Calculated properties

When La2 Mg1 in No. 15 is calculated with PBEsol, the enthalpy of formation is -0.03 eV/atom.

When Sr4AsBiO in I4mm is calculated with r2SCAN, the enthalpy of formation is -1.79 eV/atom.

When Au4 Cu1 In7 in No. 215 is calculated with MS-PBEl, the enthalpy of formation is -0.22 eV/atom.

We ran LDA on TaAlCu4 in F-43m (remark: doubtful: it includes the strain energy of another functional's geometry) and found that its enthalpy of formation is 0.05 eV/atom.

We ran PBEsol on Ag4 Pt5 in No. 139 and found that its enthalpy of formation is 0.03 eV/atom.

We ran r2SCAN+D3(BJ) on Ca1 Mn2 O8 in No. 164 and found that its enthalpy of formation is -1.65 eV/atom.

We ran r2SCAN on Ga2 Li1 Rh1 in No. 225 and found that its enthalpy of formation is -0.58 eV/atom.

When C1 Sn1 Ta2 in No. 166 is calculated with HSE06, the enthalpy of formation is -0.41 eV/atom.

We ran PBEsol on Cd1 Ga2 O6 Si1 in No. 146 and found that its enthalpy of formation is -1.96 eV/atom.

When Au2 Cu1 Mg3 in No. 65 is calculated with HSE06, the enthalpy of formation is -0.43 eV/atom.

We ran SCAN on Mg2 N6 Sr1 Zr3 in No. 12 (remark: doubtful: it includes the strain energy of another functional's geometry) and found that its enthalpy of formation is -1.55 eV/atom.

When Pb4 S1 Se2 Te1 in No. 160 is calculated with PET-MAD-S 1.6 (machine-learned potential), the enthalpy of formation is -0.64 eV/atom.

When Rb2MnI5Br in I4mm is calculated with MS-PBEl, the enthalpy of formation is -1.00 eV/atom.

When Al3 Cu1 Ir4 in No. 123 is calculated with r2SCAN, the enthalpy of formation is -0.76 eV/atom.

We ran PBEsol on Br1 Cl1 H2 O2 Pb1 Sr1 in No. 8 and found that its enthalpy of formation is -1.66 eV/atom.

We ran LAK on Al1 In1 P1 Sb1 in No. 160 and found that its enthalpy of formation is -0.27 eV/atom.